Simulation summary

1. Y$_{5}$PtIn$_{4}$ in P4/mmm, tetragonal: r²SCAN platinum electric field gradient (V$_{zz}$) 4.65 ×10²¹ V/m², (V$_{xx}$ − V$_{yy}$)/V$_{zz}$ at the Pt site 0.00
2. half-Heusler ScPtBi: r²SCAN Fermi-level DOS including spin-orbit effects 0.009 per eV per atom
3. Bi$_{7}$Ta$_{3}$O$_{18}$ in P1, triclinic, $\mathrm{W_{Ta}}$ defect, Wyckoff position 1a (0.83, 0.65, 0.79): r²SCAN with HSE06 band edges ZPL energy for hole capture by the 0 charge state 2.81 eV, Franck–Condon shift for hole capture at charge 0 0.77 eV, mean phonon energy E$_{ph}$ for capture of a hole by the 0 charge state 78 meV, lower bound on the HR factor for hole capture at charge 0 9.8, classical NMP hole-capture barrier (initial charge state 0) 1.36 eV, free-to-bound emission peak (radiative hole capture, initial q = 0) 2.04 eV
4. NiIrO$_{4}$ in P2/c, monoclinic: r²SCAN+U magnitude of C$_{Q}$(Ir) 95.5 MHz, highest Ir NQR frequency 51.7 MHz
5. Zr$_{2}$Co$_{3}$Ga$_{4}$ in Fmmm, orthorhombic: r²SCAN + SOC magnetic anisotropy energy density 0.30 MJ/m³, E$_{MAE}$ 0.082 meV per magnetic atom
6. TlAgRhF6 in P312: r²SCAN volume 18 Å³/atom
7. CrFePd$_{4}$ in P4/mmm, tetragonal: r²SCAN + SOC μ$_{orb}$ of Cr (spins ∥ c) -0.001 μ_B, μ$_{orb}$ of Fe (spins ∥ c) 0.060 μ_B, Cr orbital moment for magnetization along the a axis 0.016 μ_B, Fe orbital moment for magnetization along the a axis 0.051 μ_B
8. Y$_{3}$IrAu$_{2}$ in P4/mmm, tetragonal, 193Ir Mössbauer spectrum: r²SCAN nuclear quadrupole splitting of Ir -0.13 mm/s, iridium electric field gradient (V$_{zz}$) -0.85 ×10²¹ V/m², (V$_{xx}$ − V$_{yy}$)/V$_{zz}$ at the Ir site 0.00
9. KMnAsCl6 in P312: r²SCAN + SOC μ$_{orb}$ of Mn (spins ∥ c) 0.005 μ_B, Mn orbital moment for magnetization along the a axis 0.005 μ_B
10. Ba$_{2}$InGaS$_{5}$ in Cmc2$_{1}$, orthorhombic: r²SCAN + SOC intrinsic a-axis conductivity normalised by the relaxation time τ at 900 K 7.9e-05 ×10¹⁸ per Ω m s, σ$_{b}$/τ (undoped, 900 K) 3.2e-06 ×10¹⁸ per Ω m s, intrinsic c-axis conductivity per unit relaxation time (σ$_{c}$/τ) at T = 900 K 1.3e-05 ×10¹⁸ per Ω m s
11. CoAl(110) on Ta-ended Ta2N(0001) (ε-Fe2N structure): r²SCAN+rVV10 wetting angle 14 °
12. Y$_{3}$ONS$_{2}$ in C2/m, monoclinic, $\mathrm{F_{O}}$ defect: r²SCAN with HSE06 band edges (remark: further charges may be stable) ε(1+/0) − E$_{v}$ 3.16 eV
13. R-3m Bi2GeTe4(0001) on Pnma BiF3(100): r²SCAN+rVV10 with HSE06 band edges (remark: this method missed its lab check) conduction band offset ΔE$_{c}$ (positive if lower in BiF$_{3}$) -2.25 eV
14. UIrB$_{3}$ in P6$_{3}$/mmc, hexagonal: r²SCAN iridium electric field gradient (V$_{zz}$) 4.28 ×10²¹ V/m², (V$_{xx}$ − V$_{yy}$)/V$_{zz}$ at the Ir site 0.00, magnitude of C$_{Q}$(Ir) 84.4 MHz, highest Ir NQR frequency 42.2 MHz, boron electric field gradient (V$_{zz}$) -0.78 ×10²¹ V/m², (V$_{xx}$ − V$_{yy}$)/V$_{zz}$ at the B site 0.85
15. HfMn$_{4}$In in F$\bar{4}$3m, cubic: r²SCAN + SOC μ$_{orb}$ of Mn (spins ∥ c) 0.005 μ_B, Mn orbital moment for magnetization along the a axis 0.008 μ_B
16. As$_{4}$Te$_{3}$ in R$\bar{3}$m, rhombohedral: r²SCAN+rVV10 B/G ratio 1.62
17. Ni$_{2}$Rh$_{5}$Ir$_{2}$ in P$\bar{1}$, triclinic: r²SCAN iridium electric field gradient (V$_{zz}$) 2.87 ×10²¹ V/m², (V$_{xx}$ − V$_{yy}$)/V$_{zz}$ at the Ir site 0.82
18. Mg5Pt4Au in P4/mmm, 197Au Mössbauer spectrum: r²SCAN nuclear quadrupole splitting of Au 1.07 mm/s, gold electric field gradient (V$_{zz}$) 10.1 ×10²¹ V/m², (V$_{xx}$ − V$_{yy}$)/V$_{zz}$ at the Au site 0.00
19. Dy$_{3}$BeCrS$_{7}$ in P6$_{3}$, hexagonal: r²SCAN mean-field transition temperature T$_{MF}$ without 4f moments 201 K, θ$_{CW}$ without 4f moments -174 K
20. YAlO$_{3}$(110) covered by W$_{2}$C(010): r²SCAN+rVV10 with HSE06 band edges (remark: this method failed a lab check: a barrier's change between two metals on one substrate) n-type SBH 2.56 eV, p-type SBH 4.79 eV
21. NiAl(110) on W2C(111) (ζ-Fe2N structure): r²SCAN+rVV10 wetting angle 53 °
22. orthorhombic BiVO$_{4}$(010)/ZnP$_{2}$(001): r²SCAN+rVV10 with HSE06 band edges (remark: this method missed its lab check) conduction band offset ΔE$_{c}$ (positive if lower in ZnP$_{2}$) -0.90 eV
23. Y$_{3}$Zn$_{2}$In in P4/mmm, tetragonal: r²SCAN net magnetic moment μ 0.0 Bohr magnetons per atom
24. HfZrPt in P4/mmm: r²SCAN hafnium electric field gradient (V$_{zz}$) 11.9 ×10²¹ V/m², magnitude of C$_{Q}$(Hf) 966 MHz, highest Hf NQR frequency 207 MHz
25. ordered Hg$_{0.25}$Cd$_{0.75}$Cl$_{2}$ in R$\bar{3}$m, rhombohedral, $\mathrm{Mn_{Cd}}$ defect: r²SCAN+rVV10 with HSE06 band edges ε(2+/1+) − E$_{v}$ 0.36 eV, E$_{c}$ − ε(2+/1+) 3.42 eV, ε(1+/0) − E$_{v}$ 1.16 eV, E$_{c}$ − ε(1+/0) 2.62 eV
26. Ca$_{4}$AgZn$_{2}$ in I4/mmm, tetragonal: r²SCAN calcium electric field gradient (V$_{zz}$) 2.40 ×10²¹ V/m², (V$_{xx}$ − V$_{yy}$)/V$_{zz}$ at the Ca site 0.08, silver electric field gradient (V$_{zz}$) 7.07 ×10²¹ V/m²
27. Rb2BiMg3F12 in R-3m: r²SCAN shifted to the HSE06 gap long-wavelength Δn 0.002, birefringence at 589 nm 0.033, optical absorption edge at 1 μm⁻¹ (direct transitions only) 1.59 eV
28. a-Ba$_{0.8}$Ge$_{0.2}$O$_{1.2}$ on a GaSb substrate: r²SCAN (remark: a learned potential made the glass; this method failed its lab check) dielectric layer mass density 5.059 g cm⁻³, high-frequency dielectric constant of the insulator 3.299
29. MnZn$_{4}$ in C2/m, monoclinic: r²SCAN + SOC orbital moment μ$_{L}$ of Mn for b-axis magnetisation 0.011 μ_B, local orbital moment on Mn with [1 0 −0.17] as the spin quantisation axis 0.012 μ_B
30. R-3 CrGeTe3(0001) on P-3m1 AgScSe2(10-10): r²SCAN+rVV10 with HSE06 band edges (remark: this method missed its lab check) conduction band offset ΔE$_{c}$ (positive if lower in AgScSe$_{2}$) -0.13 eV
31. Ce$_{2}$NHCl$_{2}$ in Ibam, orthorhombic: r²SCAN net magnetic moment μ 0.3 Bohr magnetons per atom
32. YFe$_{4}$Zn$_{8}$ in I4/mmm, tetragonal: r²SCAN + SOC μ$_{orb}$ of Fe (spins ∥ c) 0.055 μ_B, Fe orbital moment for magnetization along the a axis 0.057 μ_B